Relaxed structures from a DFT study of In on Ge's site at the Lomer edge dislocation in Ge (Fd-3m)

They can include metastable forms and reference structures, such as a clean host or a free molecule. Learned potentials proposed many of the starting structures, and made any amorphous part.

The defect in the dipole's cell (Ge559In, charge -1), relaxed in r2SCAN:
560
Lattice="19.962 -20.1924 -2.0262 19.9653 20.1924 1.9898 0 0 16.0607" pbc="T T T"
Ge 20.045 -18.037 -0.019
Ge 22.149 -16.593 -0.021
Ge 18.173 -16.544 -0.016
Ge 20.487 -12.271 -0.019
Ge 24.491 -12.283 -0.018
Ge 16.585 -12.21 -0.015
Ge 12.658 -12.084 -0.013
Ge 26.555 -10.864 -0.017
Ge 10.643 -10.762 -0.011
Ge 14.661 -10.763 -0.014
Ge 18.557 -10.793 -0.016
Ge 22.496 -10.822 -0.022
Ge 8.646 -6.772 -0.009
Ge 12.642 -6.771 -0.013
Ge 16.518 -6.607 -0.015
Ge 20.395 -6.491 -0.02
Ge 24.43 -6.451 -0.026
Ge 28.566 -6.302 -0.041
Ge 32.651 -6.302 -0.044
Ge 10.643 -5.474 -0.011
Ge 6.782 -5.265 -0.009
Ge 14.506 -5.264 -0.013
Ge 18.355 -5.057 -0.018
Ge 22.336 -5.034 -0.022
Ge 26.404 -4.955 -0.029
Ge 34.812 -4.956 -0.037
Ge 30.608 -4.736 -0.024
Ge 9.398 -1.31 -0.01
Ge 11.89 -1.31 -0.011
Ge 5.635 -0.822 -0.004
Ge 15.652 -0.82 -0.016
Ge 1.604 -0.746 -0.003
Ge 19.685 -0.746 -0.018
Ge 23.726 -0.693 -0.022
Ge 37.492 -0.692 -0.038
Ge 27.805 -0.534 -0.014
Ge 33.414 -0.533 -0.023
Ge 19.679 -19.446 1.988
Ge 22.33 -15.162 1.989
Ge 18.358 -15.126 1.99
Ge 20.394 -13.696 1.988
Ge 24.418 -13.745 1.988
Ge 16.517 -13.58 1.993
Ge 10.644 -9.425 1.997
Ge 14.662 -9.423 1.994
Ge 18.56 -9.397 1.991
Ge 22.501 -9.368 1.985
Ge 26.572 -9.344 1.98
Ge 30.608 -9.332 1.976
Ge 8.63 -8.103 1.999
Ge 12.656 -8.101 1.995
Ge 16.587 -7.978 1.993
Ge 20.488 -7.919 1.988
Ge 24.502 -7.918 1.982
Ge 28.583 -7.82 1.973
Ge 10.644 -4.173 1.997
Ge 6.869 -3.903 1.999
Ge 14.42 -3.903 1.995
Ge 18.173 -3.639 1.99
Ge 22.157 -3.6 1.986
Ge 26.272 -3.494 1.98
Ge 34.946 -3.495 1.973
Ge 30.61 -3.245 1.993
Ge 8.871 -2.599 1.997
Ge 12.417 -2.6 1.997
Ge 5.19 -2.22 2.002
Ge 16.098 -2.218 1.992
Ge 20.05 -2.155 1.989
Ge 24.072 -2.111 1.986
Ge 37.143 -2.11 1.97
Ge 28.238 -1.963 1.983
Ge 32.978 -1.963 1.974
Ge 8.274 1.971 2.001
Ge 13.015 1.971 1.994
Ge 4.104 2.111 2.005
Ge 17.186 2.112 1.99
Ge 21.207 2.155 1.987
Ge 25.149 2.229 1.99
Ge 36.069 2.23 1.978
Ge 28.838 2.606 1.98
Ge 32.38 2.605 1.98
Ge 10.643 3.24 1.998
Ge 6.301 3.495 2.001
Ge 14.986 3.495 1.995
Ge 19.102 3.599 1.991
Ge 23.079 3.647 1.99
Ge 26.833 3.907 1.982
Ge 34.383 3.908 1.978
Ge 30.609 4.181 1.982
Ge 8.62 7.826 2
Ge 12.671 7.826 1.997
Ge 16.761 7.91 1.999
Ge 20.766 7.921 1.988
Ge 24.668 7.982 1.983
Ge 28.597 8.107 1.981
Ge 10.645 9.339 1.992
Ge 14.695 9.328 2.002
Ge 18.756 9.369 1.991
Ge 22.695 9.4 1.985
Ge 26.592 9.428 1.983
Ge 24.735 13.585 1.983
Ge 16.825 13.741 1.99
Ge 20.858 13.701 1.988
Ge 22.898 15.134 1.986
Ge 18.916 15.159 1.988
Ge 20.044 -18.039 3.997
Ge 22.146 -16.597 3.994
Ge 18.173 -16.545 3.994
Ge 20.49 -12.27 3.997
Ge 24.5 -12.272 3.991
Ge 16.586 -12.21 4.001
Ge 12.658 -12.084 4.003
Ge 10.643 -10.761 4.005
Ge 14.662 -10.762 4.002
Ge 18.559 -10.792 3.999
Ge 22.499 -10.82 3.993
Ge 26.569 -10.845 3.99
Ge 8.646 -6.772 4.007
Ge 12.642 -6.771 4.003
Ge 16.519 -6.607 4.001
Ge 20.396 -6.491 3.996
Ge 24.431 -6.452 3.991
Ge 28.561 -6.308 3.988
Ge 32.656 -6.309 3.986
Ge 10.643 -5.474 4.005
Ge 6.781 -5.265 4.007
Ge 14.507 -5.265 4.003
Ge 18.356 -5.057 3.998
Ge 22.337 -5.034 3.995
Ge 26.402 -4.954 3.991
Ge 34.813 -4.955 3.983
Ge 30.608 -4.77 3.987
Ge 9.398 -1.311 4.005
Ge 11.89 -1.311 4.004
Ge 5.634 -0.823 4.01
Ge 15.653 -0.821 3.999
Ge 1.602 -0.747 4.012
Ge 19.687 -0.747 3.997
Ge 23.728 -0.694 3.994
Ge 37.49 -0.693 3.978
Ge 27.827 -0.553 3.992
Ge 33.391 -0.552 3.983
Ge 7.863 0.554 4.008
Ge 13.424 0.555 4.001
Ge 3.758 0.693 4.012
Ge 17.529 0.694 3.998
Ge 21.572 0.747 3.994
Ge 25.6 0.827 3.993
Ge 35.618 0.829 3.98
Ge 29.362 1.315 3.987
Ge 31.856 1.314 3.987
Ge 10.645 4.775 4.006
Ge 6.435 4.957 4.01
Ge 14.855 4.957 4.003
Ge 18.923 5.031 4
Ge 22.895 5.064 3.995
Ge 26.748 5.269 3.99
Ge 34.47 5.27 3.985
Ge 30.61 5.483 3.987
Ge 8.593 6.308 4.007
Ge 12.695 6.308 4.005
Ge 16.832 6.447 4.004
Ge 20.859 6.496 3.997
Ge 24.735 6.611 3.991
Ge 28.611 6.777 3.989
Ge 32.607 6.779 3.985
Ge 14.682 10.848 4
Ge 18.753 10.823 3.998
Ge 22.693 10.796 3.992
Ge 26.591 10.768 3.99
Ge 24.666 12.214 3.991
Ge 16.75 12.274 3.999
Ge 20.763 12.273 3.995
Ge 12.669 12.372 3.996
Ge 19.097 16.593 3.997
Ge 23.081 16.552 3.994
Ge 21.203 18.037 3.994
Ge 19.68 -19.447 6.005
Ge 22.329 -15.162 6
Ge 18.354 -15.132 6.005
Ge 20.391 -13.699 6.003
Ge 24.417 -13.745 5.995
Ge 16.516 -13.582 6.008
Ge 10.644 -9.426 6.013
Ge 14.662 -9.423 6.009
Ge 18.559 -9.398 6.007
Ge 22.501 -9.368 6.001
Ge 26.572 -9.344 6
Ge 30.608 -9.332 5.997
Ge 8.63 -8.103 6.014
Ge 12.656 -8.101 6.011
Ge 16.587 -7.978 6.009
Ge 20.488 -7.919 6.004
Ge 24.502 -7.918 6.001
Ge 28.584 -7.819 6.004
Ge 10.643 -4.173 6.012
Ge 6.869 -3.903 6.014
Ge 14.42 -3.903 6.01
Ge 18.173 -3.639 6.005
Ge 22.157 -3.6 6.002
Ge 26.272 -3.494 6
Ge 34.946 -3.494 5.993
Ge 30.61 -3.246 5.983
Ge 8.871 -2.598 6.013
Ge 12.416 -2.6 6.012
Ge 5.19 -2.22 6.018
Ge 16.098 -2.218 6.007
Ge 20.05 -2.155 6.005
Ge 24.072 -2.111 6.003
Ge 37.144 -2.11 5.987
Ge 28.239 -1.963 6
Ge 32.978 -1.963 5.992
Ge 8.273 1.97 6.016
Ge 13.015 1.97 6.009
Ge 4.104 2.111 6.02
Ge 17.186 2.111 6.005
Ge 21.209 2.153 6.002
Ge 25.149 2.228 5.996
Ge 36.069 2.23 5.983
Ge 28.839 2.606 5.995
Ge 32.38 2.605 5.994
Ge 10.643 3.238 6.013
Ge 6.301 3.494 6.016
Ge 14.986 3.493 6.009
Ge 19.104 3.596 6.005
Ge 23.079 3.646 6
Ge 26.833 3.907 5.996
Ge 34.383 3.908 5.991
Ge 30.609 4.181 5.992
Ge 8.621 7.829 6.014
Ge 12.67 7.828 6.012
Ge 16.753 7.919 6.008
Ge 20.764 7.922 6.004
Ge 24.667 7.982 5.999
Ge 28.596 8.107 5.997
Ge 10.645 9.34 6.013
Ge 14.683 9.347 6.01
Ge 18.753 9.371 6.007
Ge 22.694 9.401 6
Ge 26.591 9.428 5.998
Ge 24.735 13.585 5.998
Ge 16.824 13.74 6.008
Ge 20.857 13.701 6.004
Ge 22.897 15.134 6.001
Ge 18.916 15.159 6.005
Ge 20.044 -18.038 8.012
Ge 22.148 -16.594 8.008
Ge 18.168 -16.55 8.012
Ge 20.486 -12.272 8.011
Ge 24.492 -12.282 8.001
Ge 16.584 -12.211 8.016
Ge 12.657 -12.086 8.018
Ge 26.556 -10.864 7.997
Ge 10.643 -10.763 8.02
Ge 14.66 -10.764 8.016
Ge 18.556 -10.793 8.014
Ge 22.495 -10.823 8.008
Ge 8.646 -6.772 8.022
Ge 12.641 -6.77 8.018
Ge 16.518 -6.607 8.016
Ge 20.395 -6.491 8.011
Ge 24.43 -6.451 8.009
Ge 28.566 -6.302 8.018
Ge 32.652 -6.301 8.014
Ge 10.643 -5.474 8.02
Ge 6.782 -5.264 8.022
Ge 14.506 -5.264 8.018
Ge 18.355 -5.057 8.013
Ge 22.336 -5.034 8.011
Ge 26.404 -4.955 8.01
Ge 34.812 -4.955 8.002
Ge 30.608 -4.735 8.003
Ge 9.398 -1.31 8.02
Ge 11.89 -1.311 8.019
Ge 5.635 -0.822 8.026
Ge 15.652 -0.821 8.014
Ge 1.604 -0.747 8.027
Ge 19.686 -0.747 8.013
Ge 23.727 -0.694 8.011
Ge 37.491 -0.692 7.996
Ge 27.805 -0.535 7.997
Ge 33.416 -0.532 7.987
Ge 7.863 0.555 8.024
Ge 13.424 0.555 8.017
Ge 3.759 0.693 8.027
Ge 17.529 0.694 8.013
Ge 21.571 0.746 8.01
Ge 25.592 0.835 7.999
Ge 35.627 0.838 7.986
Ge 29.362 1.313 8
Ge 31.857 1.314 7.999
Ge 10.645 4.774 8.02
Ge 6.434 4.957 8.023
Ge 14.856 4.957 8.016
Ge 18.924 5.03 8.01
Ge 22.899 5.059 8.009
Ge 26.748 5.267 8.004
Ge 34.47 5.268 7.999
Ge 30.61 5.479 8.001
Ge 8.592 6.308 8.021
Ge 12.696 6.307 8.019
Ge 16.833 6.446 8.012
Ge 20.861 6.493 8.011
Ge 24.736 6.61 8.005
Ge 28.611 6.775 8.003
Ge 32.607 6.777 7.999
Ge 14.682 10.848 8.02
Ge 18.753 10.823 8.015
Ge 22.694 10.795 8.008
Ge 26.592 10.768 8.006
Ge 24.667 12.214 8.006
Ge 16.751 12.274 8.017
Ge 20.763 12.273 8.011
Ge 12.669 12.373 8.027
Ge 19.097 16.593 8.013
Ge 23.081 16.552 8.01
Ge 21.203 18.037 8.01
Ge 30.612 -3.138 9.946
Ge 19.678 -19.446 10.019
Ge 22.33 -15.16 10.017
Ge 18.354 -15.132 10.02
Ge 20.391 -13.699 10.018
Ge 24.419 -13.742 10.013
Ge 16.515 -13.583 10.023
Ge 10.644 -9.427 10.027
Ge 14.66 -9.424 10.024
Ge 18.556 -9.398 10.021
Ge 22.496 -9.369 10.015
Ge 26.558 -9.366 9.997
Ge 30.608 -9.328 10.015
Ge 8.631 -8.103 10.029
Ge 12.655 -8.102 10.026
Ge 16.584 -7.979 10.023
Ge 20.484 -7.92 10.019
Ge 24.497 -7.921 10.016
Ge 28.55 -7.849 10.017
Ge 10.644 -4.172 10.028
Ge 6.869 -3.903 10.029
Ge 14.42 -3.902 10.025
Ge 18.172 -3.639 10.02
Ge 22.157 -3.598 10.018
Ge 26.284 -3.495 10.019
Ge 34.934 -3.494 10.012
Ge 8.871 -2.598 10.028
Ge 12.416 -2.599 10.027
Ge 5.19 -2.219 10.033
Ge 16.098 -2.218 10.022
Ge 20.05 -2.155 10.02
Ge 24.08 -2.114 10.018
Ge 37.137 -2.113 10.002
Ge 28.249 -1.944 9.984
Ge 32.97 -1.941 9.974
Ge 8.273 1.971 10.031
Ge 13.016 1.971 10.024
Ge 4.103 2.111 10.035
Ge 17.187 2.112 10.02
Ge 21.209 2.154 10.018
Ge 25.156 2.22 10.016
Ge 36.062 2.222 10.004
Ge 28.839 2.603 10.009
Ge 32.38 2.601 10.009
Ge 10.643 3.239 10.028
Ge 6.3 3.495 10.031
Ge 14.987 3.494 10.024
Ge 19.103 3.599 10.02
Ge 23.084 3.641 10.018
Ge 26.834 3.905 10.011
Ge 34.382 3.905 10.006
Ge 30.609 4.178 10.009
Ge 8.62 7.827 10.029
Ge 12.671 7.826 10.026
Ge 16.761 7.91 10.017
Ge 20.767 7.92 10.018
Ge 24.668 7.981 10.014
Ge 28.597 8.105 10.011
Ge 10.645 9.339 10.034
Ge 14.696 9.329 10.018
Ge 18.756 9.368 10.021
Ge 22.696 9.399 10.015
Ge 26.592 9.426 10.013
Ge 24.735 13.585 10.014
Ge 16.825 13.741 10.026
Ge 20.858 13.702 10.019
Ge 22.898 15.135 10.017
Ge 18.917 15.159 10.021
Ge 20.044 -18.038 12.026
Ge 22.148 -16.594 12.024
Ge 18.168 -16.55 12.027
Ge 20.487 -12.271 12.026
Ge 24.497 -12.276 12.022
Ge 16.584 -12.211 12.03
Ge 12.657 -12.086 12.033
Ge 26.562 -10.853 12.02
Ge 10.643 -10.763 12.035
Ge 14.66 -10.764 12.031
Ge 18.557 -10.793 12.029
Ge 22.496 -10.821 12.023
Ge 8.648 -6.773 12.037
Ge 12.639 -6.771 12.033
Ge 16.511 -6.607 12.031
Ge 20.378 -6.491 12.026
Ge 24.397 -6.447 12.022
Ge 28.48 -6.365 12.02
Ge 32.738 -6.365 12.016
Ge 10.643 -5.474 12.035
Ge 6.786 -5.264 12.037
Ge 14.501 -5.264 12.033
Ge 18.344 -5.057 12.028
Ge 22.314 -5.035 12.025
Ge 26.373 -4.98 12.021
Ge 34.843 -4.98 12.013
In 30.609 -4.771 12.018
Ge 9.398 -1.31 12.035
Ge 11.891 -1.31 12.035
Ge 5.634 -0.822 12.041
Ge 15.654 -0.82 12.029
Ge 1.601 -0.747 12.043
Ge 19.688 -0.746 12.028
Ge 23.732 -0.695 12.025
Ge 37.486 -0.693 12.009
Ge 27.836 -0.558 12.021
Ge 33.383 -0.557 12.013
Ge 7.863 0.555 12.039
Ge 13.424 0.556 12.032
Ge 3.757 0.693 12.043
Ge 17.53 0.694 12.028
Ge 21.574 0.746 12.025
Ge 25.609 0.821 12.023
Ge 35.61 0.823 12.011
Ge 29.363 1.315 12.018
Ge 31.855 1.314 12.017
Ge 10.645 4.776 12.035
Ge 6.434 4.957 12.039
Ge 14.856 4.956 12.032
Ge 18.922 5.032 12.027
Ge 22.9 5.059 12.024
Ge 26.748 5.265 12.019
Ge 34.469 5.266 12.015
Ge 30.61 5.478 12.017
Ge 8.591 6.308 12.037
Ge 12.697 6.307 12.034
Ge 16.831 6.449 12.03
Ge 20.862 6.493 12.026
Ge 24.737 6.609 12.021
Ge 28.611 6.774 12.019
Ge 32.607 6.775 12.015
Ge 14.696 10.826 12.017
Ge 18.757 10.822 12.028
Ge 22.697 10.795 12.022
Ge 26.593 10.766 12.02
Ge 24.669 12.213 12.021
Ge 12.702 12.343 12.039
Ge 16.756 12.271 12.032
Ge 20.768 12.273 12.026
Ge 19.098 16.595 12.028
Ge 23.082 16.553 12.025
Ge 21.203 18.038 12.024
Ge 19.682 -19.446 14.034
Ge 22.331 -15.16 14.032
Ge 18.354 -15.132 14.035
Ge 20.391 -13.699 14.033
Ge 24.419 -13.742 14.029
Ge 16.516 -13.582 14.039
Ge 10.644 -9.426 14.042
Ge 14.66 -9.423 14.039
Ge 18.556 -9.398 14.037
Ge 22.496 -9.369 14.032
Ge 26.556 -9.367 14.044
Ge 30.607 -9.328 14.02
Ge 8.631 -8.103 14.044
Ge 12.655 -8.102 14.041
Ge 16.584 -7.978 14.038
Ge 20.484 -7.919 14.034
Ge 24.497 -7.921 14.028
Ge 28.548 -7.85 14.022
Ge 10.644 -4.172 14.043
Ge 6.869 -3.903 14.045
Ge 14.42 -3.902 14.041
Ge 18.172 -3.638 14.035
Ge 22.157 -3.598 14.031
Ge 26.283 -3.494 14.022
Ge 34.935 -3.495 14.015
Ge 8.871 -2.598 14.043
Ge 12.416 -2.599 14.043
Ge 5.19 -2.219 14.048
Ge 16.097 -2.217 14.038
Ge 20.05 -2.154 14.036
Ge 24.079 -2.114 14.032
Ge 37.137 -2.113 14.016
Ge 8.274 1.971 14.046
Ge 13.015 1.971 14.04
Ge 17.187 2.112 14.036
Ge 21.209 2.154 14.032
Ge 25.156 2.22 14.03
Ge 36.062 2.222 14.018
Ge 28.839 2.603 14.026
Ge 32.38 2.601 14.026
Ge 10.643 3.24 14.043
Ge 6.301 3.495 14.046
Ge 14.987 3.494 14.04
Ge 19.103 3.599 14.036
Ge 23.084 3.642 14.032
Ge 26.834 3.905 14.028
Ge 34.382 3.905 14.023
Ge 30.61 4.178 14.026
Ge 8.619 7.827 14.045
Ge 12.671 7.827 14.042
Ge 16.756 7.916 14.038
Ge 20.766 7.921 14.033
Ge 24.668 7.981 14.029
Ge 28.597 8.105 14.026
Ge 10.645 9.336 14.044
Ge 14.689 9.34 14.04
Ge 18.755 9.37 14.036
Ge 22.696 9.4 14.03
Ge 26.592 9.427 14.028
Ge 24.742 13.584 14.028
Ge 16.858 13.745 14.038
Ge 20.875 13.701 14.034
Ge 22.908 15.135 14.032
Ge 18.939 15.158 14.035
Ge 30.61 -3.141 14.09
Ge 28.247 -1.943 14.058
Ge 32.971 -1.943 14.051
Ge 4.103 2.111 14.05
Ge 13.424 0.556 16.047
Ge 17.529 0.695 16.044
Ge 21.57 0.747 16.04
Ge 25.592 0.835 16.048
Ge 35.627 0.837 16.035
Ge 29.361 1.314 16.036
Ge 31.856 1.314 16.035
Ge 14.856 4.957 16.047
Ge 18.922 5.033 16.043
Ge 22.899 5.059 16.039
Ge 26.748 5.268 16.035
Ge 34.47 5.268 16.03
Ge 30.61 5.479 16.033
Ge 12.697 6.308 16.049
Ge 16.831 6.449 16.046
Ge 20.861 6.493 16.041
Ge 24.736 6.61 16.036
Ge 28.611 6.775 16.035
Ge 32.607 6.777 16.031
Ge 18.757 10.823 16.045
Ge 22.697 10.795 16.038
Ge 26.593 10.767 16.036
Ge 24.669 12.213 16.036
Ge 12.702 12.342 16.045
Ge 16.755 12.271 16.044
Ge 20.768 12.273 16.04
Ge 19.098 16.595 16.042
Ge 23.082 16.553 16.04
Ge 21.203 18.038 16.041
Ge 7.863 0.556 16.054
Ge 3.759 0.694 16.058
Ge 10.645 4.776 16.051
Ge 6.434 4.957 16.055
Ge 8.591 6.308 16.052
Ge 14.696 10.826 16.064
